Calculated properties

| crystal | system | method | remark | closest O···Al contact, O of the molecule to Al of the surface [Å] | precursor Ru height above the top non-hydrogen atom of the undisturbed layer [Å] | net molecular charge in the adsorbed state (Bader partitioning) [e] |
|---|---|---|---|---|---|---|
| amorphous Al2O3 surface with 7.2 F atoms per nm² | tricarbonyl(trimethylenemethane)ruthenium adsorbed on a full inhibitor layer of (dimethylamino)trimethylsilane (bound by SiMe3(NMe2) → SiMe3(NMe2)*; 0.9 per nm²), simulation cell cross-section 1.11 nm² | r2SCAN+rVV10 | one patch of a glass that a learned potential made; the slab has a lower form | 2.53 | -1.4 | -0.01 |